Calculated properties

| Formula | Space group | Case | Theory | Remark | Result |
|---|---|---|---|---|---|
| ordered Sn₀.₁₂₅Ge₀.₇₅Si₀.₁₂₅ | Amm2 | neutral V_Ge (site 1 of 4), 32 atoms per supercell | LDA | - | calculated HOMO-LUMO gap 0.000 eV |
| BaLa₂RuO₆ | R-3 | neutral Ba_La, 40 atoms per supercell | HISS | - | calculated HOMO-LUMO gap 2.299 eV; net spin magnetic moment per cell 9 μB; maximum local spin moment 2.016 μB |
| scandium oxyfluoride | Fddd | Ti_Sc, on 1 of 8 sublattice sites | RS-DDH | - | calculated HOMO-LUMO gap 4.102 eV; net spin magnetic moment per cell 1 μB; maximum local spin moment 0.890 μB |
| In₃PAs₂ | P2₁ | neutral V_As (site 1 of 2), 24 atoms per supercell | r2SCAN+D3(BJ)-ATM | - | calculated HOMO-LUMO gap 0.000 eV |
| ordered Sn₀.₅Ge₀.₂₅Si₀.₂₅ | I2₁2₁2₁ | P_Sn (next to 2 Ge and 2 Sn), on 1 of 16 sublattice sites | GGA-PBEsol | - | calculated HOMO-LUMO gap 0.000 eV |
| epsilon-cobalt monosilicide | - | Be_Si, 12.5% Be doping | HSE | doubtful | calculated HOMO-LUMO gap 0.000 eV; net spin magnetic moment per cell 2 μB; maximum local spin moment 1.219 μB |
| chalcopyrite CuGaTe2 | I-42d | V substituting for Cu, 1 in 10 | HSE | - | calculated HOMO-LUMO gap 0.603 eV; net spin magnetic moment per cell 4 μB; maximum local spin moment 3.077 μB |
| CoP₂O₇ | C2 | S_O (site 1 of 4), on 1 of 21 sublattice sites | GAM | - | calculated HOMO-LUMO gap 0.000 eV |
| LaGaOS₂ | Pbcm | As_O, on 1 of 8 sublattice sites | r2SCAN0 | - | calculated HOMO-LUMO gap 2.105 eV; net spin magnetic moment per cell 1 μB; maximum local spin moment 0.340 μB |
| KPbP | P6₃mc | C_P, 12.5% C doping | MS-PBEl | - | calculated HOMO-LUMO gap 0.053 eV |
| ordered Hg₀.₂₅Zn₀.₇₅S | Pmn2₁ | Bi_S (site 2 of 3), on 1 of 16 sublattice sites | r²SCAN | - | calculated HOMO-LUMO gap 0.261 eV |
| Cu2CoSiO5 | C2/m | - | vdW-DF2 | - | calculated HOMO-LUMO gap 0.000 eV |
| Zn2SnSi2O8 | C2/m | neutral Sn-on-Zn antisite, 26-atom cell | HISS | - | calculated HOMO-LUMO gap 2.330 eV |
| CuCrGeS₄ | C2/m | - | GGA-PBEsol | doubtful: it relaxed to a cell whose proportions differ from the given one's by over 8% | calculated HOMO-LUMO gap 0.108 eV |
| HfSnS₄ | P-3m1 | Al_Sn, 25% Al doping | LDA | - | calculated HOMO-LUMO gap 0.000 eV |
| Sr₆PdNi | P-31c | neutral V_Sr, 32 atoms per supercell | GGA-PBEsol | - | calculated HOMO-LUMO gap 0.000 eV |